DFT results

When an O atom (bonded to 1 In, 1 Ga and 1 Zn; 2.84 Å from the defect) at an O vacancy (charge 0; the missing O was bonded to 1 Ga and 2 Zn; nearest metals Zn at 1.6 Å, Ga at 1.7 Å, Zn at 1.8 Å, Zn at 2.7 Å and Zn at 3.3 Å) in amorphous InGaZnO4 is calculated with LAK on r2SCAN geometries (remark: such values missed their lab check; a learned potential made the glass), the quadrupole coupling C_Q of ¹⁷O is 2.92 MHz.